Formula	Symmetry	Case	Functional	Remark	Ionization potential [eV]
cubic Ag2O	Pn-3m	(111) surface, 10.9 Å film	BLYP	-	4.8
ordered InTe₀.₅Se₀.₅	-	sheet	DFT (PBE)	doubtful	5.4
2H-LiNbS2	P63/mmc	(10-10) surface, 5.8 Å film	DFT (PBE)	-	4.6
InAlO3	P63/mmc	(10-10) surface, 11.3 Å film	DFT (PBEsol)	-	5.6
NiClBr	R3m	sheet, 1 layer	DFT-LDA	doubtful	5.8
rhombohedral ordered In₀.₅Ga₀.₅P₀.₅Sb₀.₅	R3m, #160	(11-20) surface plane, 4.2 Å film	PBE+D3	-	5.1
SnZnSe2	R3m	sheet, 1 layer	PBE+D3	doubtful	6.2
antifluorite K₂PtCl₆	Fm-3m, #225	(111) surface plane, 5.8 Å film	DFT (PBE)	-	6.7